At the PET-OMAD-S (machine-learned potential) level, Sn6Te2Se3 (space group C2) (remark: doubtful: the cell and its end members may not have kept one structure) shows a ΔH_mix relative to Sn6Se5 (C2/m) and Sn6Te5 (C2/m) of -1.368 meV per atom.